rev-vdW-DF2 run on Sr2HI2 (P-4m2) finished: V/N = 30 Å^3/atom
HSE06 hybrid DFT run on ordered In0.375Al0.625As (Pm) finished: net magnetic moment μ = 0.0 Bohr magnetons per atom
r2SCAN meta-GGA run on reidite (zirconium silicate), (103) slab finished: E_surf = 1.4 J/m²
r2SCAN meta-GGA run on ordered Hf0.5Ti0.5Mn2 (R3m), (0001) slab finished: E_surf = 2.2 J/m²
HSEsol run on KLiMg2Sb2 (P-3m1) finished: net magnetic moment μ = 0.0 Bohr magnetons per atom
the RPA on formation and cohesion (on r²SCAN's orbitals) run on InRhF6 (R-3) finished: RPA cohesive energy = 3.70 eV atom⁻¹
r2SCAN meta-GGA run on InVMo2Se6 (P3m1) finished: maximum local magnetic moment = 1.32 μ_B, saturation magnetisation μ_0M_s = 0.00 T, Fermi-level spin polarization magnitude = 0.00 %, lowest energy among non-FM spin configurations, referenced to FM = -61 meV per magnetic atom
r2SCAN meta-GGA run on SrNiC (C2/m) finished: heat of formation = -0.1 eV atom⁻¹
r2SCAN meta-GGA run on Ge3Se4 (P-1) finished: density = 4.22 g/cm^3, E_hull (compound itself excluded from the hull) = -6 meV per atom, atomisation energy per atom = 3.39 eV atom⁻¹
r2SCAN meta-GGA run on CaIrAl2 (Cmcm) finished: net magnetic moment μ = 0.0 Bohr magnetons per atom
r2SCAN meta-GGA run on FeInReO6 (P-421m) finished: energy gain of the most stable altermagnetic configuration over the lowest non-altermagnetic one = -60.6 meV per magnetic atom
r2SCAN meta-GGA run on MnCoB (Fmmm), (110) slab finished: E_surf = 2.5 J/m²